{"compound": "thallium calcium bromide (TlCaBr3)", "space_group": "Pnma, orthorhombic", "method": "r²SCAN", "magnetic moment [μB/atom]": 0.0}
{"compound": "Sc10In3Te3", "space_group": "P-62m", "method": "r2SCAN+rVV10", "mean atomic volume [Å³/atom]": 23}
{"compound": "orthorhombic zinc silicon nitride", "space_group": "Pna21, orthorhombic", "method": "HSE06+D3", "mean atomic volume [Å³/atom]": 10}
{"compound": "K2(NO2)(NO3)", "space_group": "Ima2, orthorhombic", "system": "(100) slab", "method": "r²SCAN", "remark": "perhaps lowered by a distortion", "specific surface energy [J/m^2]": 0.2}